Computed values

With LAK with a full core hole on r²SCAN geometries, we obtain for an O atom (of a hydroxyl; neighbours Zn at 1.99 Å (which has 4 O), In at 2.16 Å (6 O), In at 2.51 Å (6 O); H at 0.971 Å; 0.97 Å from the defect) at interstitial H (charge +1; as a hydroxyl; nearest metals Zn at 2.3 Å, In at 2.5 Å, Zn at 2.6 Å, In at 2.6 Å and In at 2.8 Å) in a-InGaZnO (In:Ga:Zn = 2:2:1) (1 eV broadening, energy scale calibrated to ZnO's measured peak) (remark: not checked against measurements; a learned potential made the glass) an O K-edge σ_abs at peak 1 of 2 of 1.56 Mb and a σ_peak (O K-edge, 2nd of 2 peaks) of 0.81 Mb. With r²SCAN with half a core hole, we obtain for an O atom (neighbours Ga at 1.81 Å (which has 4 O), In at 2.01 Å (4 O), Zn at 2.02 Å (4 O); 1.88 Å from the defect) at an O vacancy (charge +2; the missing O was bonded to 2 In, 1 Ga and 1 Zn; nearest metals Ga at 2.1 Å, Zn at 2.4 Å, In at 2.4 Å, In at 2.6 Å and Ga at 3.2 Å) in a-InGaZnO (In:Ga:Zn = 2:1:2) (1 eV broadening, energy scale calibrated to ZnO's measured peak) (remark: not checked against measurements; a learned potential made the glass) an O K-edge σ_abs at peak 1 of 4 of 1.11 Mb, a σ_peak (O K-edge, 2nd of 4 peaks) of 0.90 Mb, an O K-edge XANES intensity at the top of peak 3 of 4 (as a cross section) of 0.78 Mb and a peak absorption cross section σ_peak at the oxygen K edge (4th peak out of 4) of 0.59 Mb. Calculations on an O atom (neighbours In at 2.07 Å (which has 5 O), In at 2.10 Å (5 O), In at 2.24 Å (6 O), In at 2.33 Å (6 O)) in amorphous In-Ga-Zn oxide (In:Ga:Zn = 3:1:1) (defect-free, quenched sample 1, 1 eV broadening, energy scale calibrated to ZnO's measured peak) with LAK with a full core hole on r²SCAN geometries (remark: not checked against measurements; a learned potential made the glass) yield an O K-edge σ_abs at peak 1 of 2 of 1.07 Mb and a σ_peak (O K-edge, 2nd of 2 peaks) of 0.61 Mb. With LAK with a full core hole on r²SCAN geometries, we obtain for an O atom (neighbours Ga at 1.92 Å (which has 4 O), Zn at 1.99 Å (4 O), Zn at 2.01 Å (4 O), Zn at 2.07 Å (4 O); 2.55 Å from the defect) at an O vacancy (charge +2; the missing O was bonded to 4 Zn; nearest metals Zn at 2.2 Å, Zn at 2.3 Å, Zn at 2.5 Å, Zn at 2.6 Å and Zn at 2.7 Å) in a-InGaZnO (In:Ga:Zn = 1:3:6) (1 eV broadening, energy scale calibrated to ZnO's measured peak) (remark: not checked against measurements; a learned potential made the glass) an O K-edge σ_abs at peak 1 of 3 of 1.18 Mb, a σ_peak (O K-edge, 2nd of 3 peaks) of 0.75 Mb and an O K-edge XANES intensity at the top of peak 3 of 3 (as a cross section) of 0.46 Mb. With r²SCAN with half a core hole, we obtain for an O atom (neighbours Zn at 1.85 Å (which has 3 O), Zn at 1.91 Å (4 O), In at 2.08 Å (6 O)) in reduced-density amorphous InGaZnO4 (ρ = 4.75 g cm⁻³) (defect-free, quenched sample 2, 1 eV broadening, energy scale calibrated to ZnO's measured peak) (remark: not checked against measurements; a learned potential made the glass) an O K-edge σ_abs at peak 1 of 3 of 0.91 Mb, a σ_peak (O K-edge, 2nd of 3 peaks) of 1.09 Mb and an O K-edge XANES intensity at the top of peak 3 of 3 (as a cross section) of 0.77 Mb. With r²SCAN with half a core hole, we obtain for an O atom (of a hydroxyl; neighbours Zn at 1.98 Å (which has 4 O), In at 2.06 Å (5 O); H at 0.985 Å; 0.99 Å from the defect) at interstitial H (charge +1; as a hydroxyl; nearest metals Zn at 2.3 Å, Ga at 2.5 Å, Zn at 2.5 Å, In at 2.6 Å and Zn at 2.9 Å) in a-InGaZnO (In:Ga:Zn = 1:1:4) (1 eV broadening, energy scale calibrated to ZnO's measured peak) (remark: not checked against measurements; a learned potential made the glass; includes a lasting rearrangement of the glass) an O K-edge σ_abs at peak 1 of 2 of 0.71 Mb and a σ_peak (O K-edge, 2nd of 2 peaks) of 1.46 Mb. Calculations on an O atom (neighbours Zn at 1.98 Å (which has 5 O), Zn at 1.99 Å (5 O), Zn at 2.00 Å (5 O), In at 2.12 Å (5 O)) in amorphous In-Ga-Zn oxide (In:Ga:Zn = 5:1:6) (defect-free, quenched sample 4, 1 eV broadening, energy scale calibrated to ZnO's measured peak) with LAK with a full core hole on r²SCAN geometries (remark: not checked against measurements; a learned potential made the glass) yield an O K-edge σ_abs at peak 1 of 3 of 1.14 Mb, a σ_peak (O K-edge, 2nd of 3 peaks) of 0.46 Mb and an O K-edge XANES intensity at the top of peak 3 of 3 (as a cross section) of 0.49 Mb. Calculations on an O atom (neighbours Ga at 1.78 Å (which has 4 O), In at 2.05 Å (5 O)) in amorphous In-Ga-Zn oxide (In:Ga:Zn = 4:2:3) (defect-free, quenched sample 4, 1 eV broadening, energy scale calibrated to ZnO's measured peak) with r²SCAN with half a core hole (remark: not checked against measurements; a learned potential made the glass) yield an O K-edge σ_abs at peak 1 of 3 of 1.14 Mb, a σ_peak (O K-edge, 2nd of 3 peaks) of 0.95 Mb and an O K-edge XANES intensity at the top of peak 3 of 3 (as a cross section) of 0.48 Mb. Calculations on an O atom (neighbours Zn at 1.88 Å (which has 4 O), Zn at 1.91 Å (4 O), Zn at 1.96 Å (4 O)) in indium zinc oxide (amorphous, 1 In per 3 Zn) (defect-free, quenched sample 1, 1 eV broadening, energy scale calibrated to ZnO's measured peak) with r²SCAN with half a core hole (remark: not checked against measurements; a learned potential made the glass) yield an O K-edge σ_abs at peak 1 of 4 of 1.01 Mb, a σ_peak (O K-edge, 2nd of 4 peaks) of 0.85 Mb, an O K-edge XANES intensity at the top of peak 3 of 4 (as a cross section) of 0.52 Mb and a peak absorption cross section σ_peak at the oxygen K edge (4th peak out of 4) of 0.56 Mb. With LAK with a full core hole on r²SCAN geometries, we obtain for an O atom (neighbours Zn at 1.93 Å (which has 4 O), Zn at 1.99 Å (4 O), In at 2.10 Å (6 O), In at 2.24 Å (6 O)) in indium zinc oxide (amorphous, 1 In per 1 Zn) (defect-free, quenched sample 4, 1 eV broadening, energy scale calibrated to ZnO's measured peak) (remark: not checked against measurements; a learned potential made the glass) an O K-edge σ_abs at peak 1 of 2 of 0.90 Mb and a σ_peak (O K-edge, 2nd of 2 peaks) of 0.70 Mb. With LAK with a full core hole on r²SCAN geometries, we obtain for an O atom (neighbours In at 2.05 Å (which has 5 O), In at 2.09 Å (6 O), In at 2.09 Å (6 O)) in indium gallium oxide (amorphous, 1 In per 1 Ga) (defect-free, quenched sample 2, rearranged to a lower form, 1 eV broadening, energy scale calibrated to ZnO's measured peak) (remark: not checked against measurements; a learned potential made the glass) an O K-edge σ_abs at peak 1 of 3 of 0.88 Mb, a σ_peak (O K-edge, 2nd of 3 peaks) of 0.77 Mb and an O K-edge XANES intensity at the top of peak 3 of 3 (as a cross section) of 0.72 Mb. Calculations on an O atom (neighbours Ga at 1.90 Å (which has 4 O), Ga at 2.00 Å (4 O), Ga at 2.12 Å (4 O), Ga at 2.14 Å (5 O); 2.28 Å from the defect) at an O vacancy (charge 0; the missing O was bonded to 3 Ga; nearest metals Ga at 1.5 Å, Ga at 1.7 Å, Ga at 2.0 Å, Ga at 2.8 Å and Ga at 3.1 Å) in amorphous Ga2O3 (a-Ga2O3) (1 eV broadening, energy scale calibrated to ZnO's measured peak) with r²SCAN with half a core hole (remark: not checked against measurements; a learned potential made the glass) yield an O K-edge σ_abs at peak 1 of 3 of 1.35 Mb, a σ_peak (O K-edge, 2nd of 3 peaks) of 1.00 Mb and an O K-edge XANES intensity at the top of peak 3 of 3 (as a cross section) of 0.70 Mb. Calculations on an O atom (neighbours Ga at 1.83 Å (which has 4 O), Ga at 1.90 Å (4 O), Zn at 2.08 Å (4 O); 2.48 Å from the defect) at an O vacancy (charge +2; the missing O was bonded to 1 In, 2 Ga and 1 Zn; nearest metals Ga at 2.4 Å, Zn at 2.5 Å, In at 2.5 Å, Ga at 2.8 Å and Ga at 3.6 Å) in a-InGaZnO (In:Ga:Zn = 1:2:1) (1 eV broadening, energy scale calibrated to ZnO's measured peak) with r²SCAN with a full core hole (remark: not checked against measurements; a learned potential made the glass) yield an O K-edge σ_abs at peak 1 of 2 of 1.13 Mb and a σ_peak (O K-edge, 2nd of 2 peaks) of 0.33 Mb. Calculations on an O atom (neighbours Zn at 1.98 Å (which has 5 O), Zn at 2.06 Å (4 O), In at 2.13 Å (5 O), In at 2.17 Å (6 O)) in a-InGaZnO (In:Ga:Zn = 5:1:3) (defect-free, quenched sample 1, 1 eV broadening, energy scale calibrated to ZnO's measured peak) with LAK with a full core hole on r²SCAN geometries (remark: not checked against measurements; a learned potential made the glass) yield an O K-edge σ_abs at peak 1 of 3 of 1.17 Mb, a σ_peak (O K-edge, 2nd of 3 peaks) of 0.94 Mb and an O K-edge XANES intensity at the top of peak 3 of 3 (as a cross section) of 0.55 Mb. Calculations on an O atom (neighbours Ga at 1.82 Å (which has 4 O), Ga at 1.87 Å (6 O), In at 2.20 Å (6 O)) in amorphous In-Ga-Zn oxide (In:Ga:Zn = 2:1:1) (defect-free, quenched sample 4, 1 eV broadening, energy scale calibrated to ZnO's measured peak) with r²SCAN with a full core hole (remark: not checked against measurements; a learned potential made the glass) yield an O K-edge σ_abs at peak 1 of 3 of 1.04 Mb, a σ_peak (O K-edge, 2nd of 3 peaks) of 0.79 Mb and an O K-edge XANES intensity at the top of peak 3 of 3 (as a cross section) of 0.81 Mb. With LAK with a full core hole on r²SCAN geometries, we obtain for an O atom (of a hydroxyl; neighbours In at 2.24 Å (which has 5 O), In at 2.29 Å (6 O), In at 2.34 Å (6 O); H at 0.974 Å; 0.97 Å from the defect) at interstitial H (charge +1; as a hydroxyl; nearest metals In at 2.6 Å, In at 2.7 Å, In at 2.8 Å, Ga at 3.0 Å and In at 3.2 Å) in amorphous In-Ga-Zn oxide (In:Ga:Zn = 10:1:1) (1 eV broadening, energy scale calibrated to ZnO's measured peak) (remark: not checked against measurements; a learned potential made the glass) an O K-edge σ_abs at peak 1 of 2 of 1.85 Mb and a σ_peak (O K-edge, 2nd of 2 peaks) of 0.62 Mb. Calculations on an O atom (neighbours Zn at 1.96 Å (which has 4 O), In at 2.05 Å (4 O), In at 2.14 Å (5 O); 2.45 Å from the defect) at an O vacancy (charge +2; the missing O was bonded to 2 In and 1 Ga; nearest metals In at 2.2 Å, Ga at 2.5 Å, In at 2.5 Å, Zn at 3.4 Å and In at 3.9 Å) in amorphous In-Ga-Zn oxide (In:Ga:Zn = 1:1:2) (1 eV broadening, energy scale calibrated to ZnO's measured peak) with r²SCAN with a full core hole (remark: not checked against measurements; a learned potential made the glass; includes a lasting rearrangement of the glass) yield an O K-edge σ_abs at peak 1 of 2 of 0.76 Mb and a σ_peak (O K-edge, 2nd of 2 peaks) of 0.90 Mb. Calculations on an O atom (neighbours In at 2.16 Å (which has 5 O), In at 2.20 Å (5 O), In at 2.22 Å (5 O), In at 2.28 Å (6 O); 2.6 Å from the defect) at an O vacancy (charge +2; the missing O was bonded to 3 In; nearest metals In at 2.2 Å, In at 2.6 Å, In at 2.7 Å, In at 3.4 Å and In at 3.7 Å) in amorphous In2O3 (a-In2O3) (1 eV broadening, energy scale calibrated to ZnO's measured peak) with r²SCAN with a full core hole (remark: not checked against measurements; a learned potential made the glass; includes a lasting rearrangement of the glass) yield an O K-edge σ_abs at peak 1 of 3 of 1.05 Mb, a σ_peak (O K-edge, 2nd of 3 peaks) of 0.58 Mb and an O K-edge XANES intensity at the top of peak 3 of 3 (as a cross section) of 0.65 Mb. With LAK with a full core hole on r²SCAN geometries, we obtain for an O atom (neighbours In at 2.05 Å (which has 5 O), In at 2.11 Å (6 O), Zn at 2.16 Å (5 O), In at 2.19 Å (6 O)) in a-InGaZnO (In:Ga:Zn = 4:1:1) (defect-free, quenched sample 3, 1 eV broadening, energy scale calibrated to ZnO's measured peak) (remark: not checked against measurements; a learned potential made the glass) an O K-edge σ_abs at peak 1 of 4 of 0.85 Mb, a σ_peak (O K-edge, 2nd of 4 peaks) of 0.81 Mb, an O K-edge XANES intensity at the top of peak 3 of 4 (as a cross section) of 0.69 Mb and a peak absorption cross section σ_peak at the oxygen K edge (4th peak out of 4) of 0.40 Mb. Calculations on an O atom (neighbours In at 2.12 Å (which has 5 O), In at 2.17 Å (6 O), In at 2.17 Å (5 O)) in indium gallium oxide (amorphous, 3 In per 1 Ga) (defect-free, quenched sample 3, 1 eV broadening, energy scale calibrated to ZnO's measured peak) with LAK with a full core hole on r²SCAN geometries (remark: not checked against measurements; a learned potential made the glass) yield an O K-edge σ_abs at peak 1 of 3 of 1.29 Mb, a σ_peak (O K-edge, 2nd of 3 peaks) of 0.65 Mb and an O K-edge XANES intensity at the top of peak 3 of 3 (as a cross section) of 0.59 Mb. Calculations on an O atom (neighbours Ga at 1.83 Å (which has 4 O), Ga at 2.02 Å (4 O), Zn at 2.12 Å (4 O), In at 2.14 Å (5 O); 1.69 Å from the defect) at an O vacancy (charge +2; the missing O was bonded to 1 In, 1 Ga and 2 Zn; nearest metals Ga at 1.9 Å, In at 2.4 Å, Zn at 2.4 Å, Zn at 2.9 Å and Zn at 3.0 Å) in a-InGaZnO (In:Ga:Zn = 3:1:2) (1 eV broadening, energy scale calibrated to ZnO's measured peak) with r²SCAN with half a core hole (remark: not checked against measurements; a learned potential made the glass; includes a lasting rearrangement of the glass) yield an O K-edge σ_abs at peak 1 of 3 of 1.28 Mb, a σ_peak (O K-edge, 2nd of 3 peaks) of 1.01 Mb and an O K-edge XANES intensity at the top of peak 3 of 3 (as a cross section) of 0.45 Mb.